Computed values

Q: What does r²SCAN give for a (001) slab of strontium metavanadate (C2/c, #15) (t_film = 8.4 Å)?
A: The γ_surf is 0.47 J m-2.